Simulation summary

Compound	Symmetry	System	Method	Remark	Result	measured
InCuO2	#99	at 1.5 gigapascals	PBE	doubtful	change in cell volume -4.350 %	-
CuPt-ordered In0.5Ga0.5Sb	-	(0001) biaxial strain, ε = -2%	LDA	-	min. optical phonon freq. at Γ (imag. as negative) 34.34 cm⁻¹	-
MgCdS2	R3m	+1% biaxial strain in the (0001) plane	RPBE	without LO-TO splitting	top zone-centre optical mode 311 cm⁻¹	-
C	Fd-3m	+1% biaxial strain in the (111) plane, other dimensions held	PET-OMat-S (machine-learned potential)	without LO-TO splitting	top zone-centre optical mode 1242 cm⁻¹	unstrained C (diamond, Fd-3m): highest zone-centre phonon 1332 cm⁻¹ (single crystal, Raman)
CsIF2	#166	-	PBE	-	average electron effective mass 0.99 m0	-
ordered Mg0.5Zn0.5O	#123	uniaxial strain ε = -1.5% along [100]	rigid-ion Morse (force field)	-	volume per atom 9 Å^3/atom	-
AlGa2N2Sb	#156	-	HSE06	-	theoretical E_gap 0.0 eV	-
In3O4Cl	P4/mmm	-	PBE	doubtful: it includes the strain energy of another functional's geometry	formation energy from the elements -1.2 eV atom⁻¹	-
LaTe2	#194	-	PBE+D3(BJ)	-	formation energy from the elements -1.0 eV atom⁻¹	-
PbSi3C2Ge2	Pm	-	GFN1-xTB (tight binding)	without LO-TO splitting	top zone-centre optical mode 761 cm⁻¹	-
AlCuTi	#107	in the unit cell of NiCuAl	PBEsol	-	incompressibility 261 GPa	-
ScMg4RbAs4	#10	(001) biaxial strain, ε = +2%	PET-OMat-S (machine-learned potential)	-	elastic strain energy 5.449 meV per atom; mean biaxial stress (tension positive) 1.742 GPa	-
AlB2-type VB2	P6/mmm	-	PET-OMAD-S (machine-learned potential)	without LO-TO splitting	top zone-centre optical mode 932 cm⁻¹	-
2H-AlCuO2	#194	-	GW (G0W0@PBE)	-	theoretical E_gap 2.9 eV	-
Fe3Y	#166	(0001) biaxial strain, ε = +2%	PBEsol	-	ε⊥ (normal to the (0001) plane) -1.359 %	-
NbTi3	#44	-	PET-OMAD-S (machine-learned potential)	-	volume per atom 17 Å^3/atom	-